DFT results

We ran r2SCAN+rVV10 on the reaction Si-H* + SiHCl3 → Si-SiHCl2* + HCl (ligand exchange on a hydrogen-ended surface) on H-passivated Si(100)-(2×1), each dimer atom bonded to one H (1.18 nm² cell) and found that its ZPE contribution to the surface reaction barrier Ea, referenced to the adsorbed reactant is -0.08 eV, its zero-point energy correction to the transition-state energy relative to the separated reactants is -0.06 eV, its zero-point energy correction to the adsorption energy before reaction is 0.01 eV and its change in zero-point energy from the separated reactants to the separated products is -0.05 eV.